Simulation summary

At the LDA level, monoclinic Ga3InO6 (Cm) (remark: doubtful: it includes the strain energy of another functional's geometry) shows an E_f of -2.04 eV per atom.
At the BLYP level, tetragonal VAgGe (P4/nmm) (in the unit cell of MgVGe) shows a calculated bandgap of 0.00 eV.
At the HSE06 level, tetragonal Li4OBr2 (I4/mmm) shows a lowest zone-center optical phonon frequency (negative if imaginary) of 85.76 cm^-1.
At the PBEsol+D3 level, tetragonal CaMgTe2 (P4/mmm) shows a bulk modulus B of 47 GPa.
According to MACE-MPA-0 (machine-learned potential), SmIr2Sn2 (I4/mmm) has a lowest zone-center optical phonon frequency (negative if imaginary) of 60.81 cm^-1.
At the r²SCAN level, tetragonal Na2RbFrOBr2 (I4mm) shows a volumetric mass density of 4.155 g/cm³, a ⟨d_NN⟩ of 2.748 Å, a lattice constant a of 4.833 Å and an avg. distance from Na to its 2 NNs of 2.416 Å.
According to PET-OMat-S (machine-learned potential), trigonal Zn3Ir2 (P-3m1) has a lowest zone-center optical phonon frequency (negative if imaginary) of 86.91 cm^-1.
According to PBEsol, orthorhombic AlB3P2Sb2 (Cmm2) (pressure: 6 GPa) has a lowest zone-center optical phonon frequency (negative if imaginary) of 90.29 cm^-1.
At the r2SCAN+rVV10+SOC level, rhombohedral RhLiNa2Cl6 (R3) shows a calculated direct band gap of 2.259 eV.
According to PBEsol, Pb4Sn2S2Te3Se (C2) (remark: doubtful: it relaxed to a cell whose proportions differ from the given one's by over 8%) has a V/N of 29.2 Å³ per atom.
According to LDA, orthorhombic Co3FeCa2Si4 (C222) has a density of electronic states g(E) within roughly 0.4 eV on either side of the Fermi level of 0.556 states/eV per atom and an alloy formation enthalpy from the I4/mmm parent compounds CaFe2Si2 and CaCo2Si2 of -7.410 meV/atom.
At the LDA level, orthorhombic Ni4CoMn (Pmm2) shows a density of electronic states g(E) within roughly 0.2 eV on either side of the Fermi level of 1.672 states/eV per atom, a spin polarization near the Fermi level of -20.33 % and a maximum local spin moment of 2.568 μ_B.
According to PBEsol, orthorhombic HgAg4 (Immm) (remark: without LO-TO splitting) has a highest-frequency Γ mode without LO–TO splitting of 156 cm^-1.
According to r²SCAN, rhombohedral CrTiC2 (R3m) (remark: without LO-TO splitting) has a highest-frequency Γ mode without LO–TO splitting of 715 cm^-1.
At the PBEsol level, orthorhombic AlGa3Sb3N (Pmm2) shows a V/N of 22.7 Å³ per atom.
According to r²SCAN, La4PAsSb2 (P2/m) (+1% uniaxial strain along [001], other dimensions held) has a density of electronic states g(E) within roughly 0.2 eV on either side of the Fermi level of 0.070 states/eV per atom, a strain-induced change in total energy of 1.086 meV/atom and a uniaxial normal stress (compression negative) of 1.086 GPa.